Computed values

| crystal | symmetry | method | result |
|---|---|---|---|
| Li4NiTiO6 | C2 | r²SCAN+U | volume 8.4 Å³ per atom |
| SrCoN | Pnma | r2SCAN meta-GGA | formation energy -0.56 eV per atom |
| FePdOTe | P4/nmm | HSE06 hybrid DFT | calculated band gap 0.00 eV |
| long-period superstructure epsilon-Cu3Sn | - | r2SCAN meta-GGA | permittivity at 633 nm (ε1) 0.32; permittivity at 633 nm (ε2) 16 |